Formula	Symmetry	System	Method	Remark	Result
Ag atom migration along the coincidence-matched Ir(111)/TiN(111) heterointerface with Ti-terminated TiN	-	matched at 16:13 surface cells, rotated by 13.9°, TiN strained by 0.8% and 0.8%	DFT-r2SCAN	this method missed its lab check; an idealized interface; metastable, as the host can rebuild around the defect	energy of the segregated solute minus that at its most stable site in bulk Ir -0.42 eV
HF* on CsCl-structured RuSi(110), Ru/Si-terminated, precovered with 10.3 F nm⁻²	-	0.97 nm² cell	optB88-vdW//rev-vdW-DF2	the same calculation in rev-vdW-DF2 missed its lab check on clean surfaces; the surface itself rearranges; the layer rearranges into a lower form than its reference; the layer has a lower arrangement that the search missed; the search may have missed a lower arrangement of the layer; may include a further rebuilding of the surface; the layer is metastable; it binds differently on the clean surface	ΔΔE_ads vs. clean surface (positive = weaker binding) -0.39 eV
GaSb	F-43m	in shear on (001) along [110], other stresses relaxed	DFT-PBEsol	the same calculation in r2SCAN missed its lab check	τ_ideal (true shear stress, first peak) 6.56 GPa
amorphous In-Ga-Zn-O (In:Ga:Zn = 3:1:1)	-	14 Zn atoms, defect-free, quenched sample 6	DFT-r2SCAN	not checked against measurements; a learned potential made the glass	atom-to-atom spread (1σ) of the initial-state Zn 1s shift 0.32 eV; lowest initial-state Zn 1s BE shift relative to the site average -0.50 eV; largest positive deviation of the initial-state Zn 1s core-electron binding energy (CEBE) from its mean over the atoms 0.96 eV
amorphous Na2Si2O5	-	one H2O molecule, at one cell's lowest site, centred 0.79 Å from the nearest atom of the undisturbed glass, closest contact H to O 1.51 Å, at rest	r2SCAN+rVV10	a learned potential made the glass; bonds of the glass change; for the intact gas, which may also react with the glass	QTAIM charge of the molecule -0.09 e; largest bond distance within the molecule 1.025 Å; displacement of the most displaced atom of the amorphous host 2.19 Å; ΔE_strain of the amorphous host 0.37 eV; deformation energy E_def remaining after guest removal 0.07 eV
Zn2SnO4	P4122	Re on Sn's site	DFT-r2SCAN	the spin is unsure	number of singly occupied orbitals in the +3 charge state 0.0; number of singly occupied orbitals in the +2 charge state 1; number of singly occupied orbitals in the +1 charge state 2; number of singly occupied orbitals in the 0 charge state 3; m_loc(Re), q = +2, PAW-sphere projection 0.79 μB; m_loc(Re), q = +1, PAW-sphere projection 1.64 μB
P vacancy with added F near the interface of Al2O3 on In-terminated InP(001)	-	2.0 Å into the InP from interface 1, the upper cation-terminated (001) face of InP against Al2O3	DFT-HSE06	one site in one model	net spin moment of the cell at charge -1 1 μB; F–In bond length, the shortest bond of the F atom, in charge state -1 2.114 Å; atomic charge of F in the intrinsic atomic orbital basis, charge state -1 -0.57 e; peak single-atom spin from Hirshfeld population analysis, on In, in the -1 charge state 0.33 μB
hydroxylated m-HfO2(-111) with 2.3 terminal and 2.3 bridging OH groups per nm²	-	band of the O-H stretch of hydrogen-bonded OH bonded to two Hf (the highest in wavenumber of 3 such; one mode per cell) at the reacting site after the step O-H* + TaCl5 → O-TaCl4* + HCl, 1.3 nm² cell	r2SCAN+rVV10	such values missed their lab check in r2SCAN+rVV10; the product may have lower forms	harmonic normal-mode frequency 3390 1/cm; harmonic wavenumber after deuteration (H → D) 2470 1/cm
bixbyite In2O3	-	pair made of a substitutional C impurity at the O site and a substitutional Sn impurity at the In site (C_O–Sn_In), charge 0, spin 1/2, on the In site with 6 O at a mean 2.18 Å, about C1 symmetry, nucleus: In with 5 O at 2.14 to 2.43 Å and 1 C at 2.18 Å, 2.18 Å from the atom with the most spin	PBEsol on HSE06 geometries	-	e²Qq/h of ¹¹⁵In -236 MHz; Voronoi spin population of the atom 0.000 electrons
CH3-covered Ir(100)	-	1.19 nm² cell	RPBE//rev-vdW-DF2	at best metastable in rev-vdW-DF2; a forced packing, past saturation; lies above a mixture of thinner and denser layers in rev-vdW-DF2	ΔE_ads per adsorbate (mean, 12.6 nm^-2, negative = exothermic) -0.68 eV
low quartz (O2Si)	-	pair made of a substitutional B impurity at the Si site and a Li interstitial defect (B_Si–Li_i), charge +1, spin 1/2, about C1 symmetry, nucleus: O with 2 Si at 1.60 to 1.62 Å, 2.61 Å from the atom with the most spin	PBEsol on HSE06 geometries	-	a_iso(¹⁷O) -2.31 MHz; anisotropic ¹⁷O hyperfine coupling constant b (A∥ = a + 2b) -7.57 MHz; electric quadrupole interaction constant eQV_zz/h of O-17 -4.68 MHz; Voronoi spin population of the atom 0.044 electrons
Ru	No. 194	periodically ordered alloy containing 1 Cd_Ru per 16 Ru lattice sites, neutral Ru15Cd cell of symmetry P-6m2, in tension along [0001], other stresses relaxed	DFT-r2SCAN	run without spin, though a magnetic state lies lower at the highest stress	ε_trans (⊥ load, ⊥ [2-1-10]) at ε_axial = +1% -0.2 %; ε_trans (⊥ load, ⊥ [2-1-10]) at ε_axial = +2.5% -0.6 %; ε_trans (⊥ load, ⊥ [2-1-10]) at ε_axial = +5% -1.1 %; ε_trans (⊥ load, ⊥ [2-1-10]) at ε_axial = +7.5% -1.5 %; ε_trans (⊥ load, ⊥ [2-1-10]) at ε_axial = +10% -2.0 %; ε_trans (⊥ load, ⊥ [2-1-10]) at ε_axial = +12.5% -2.4 %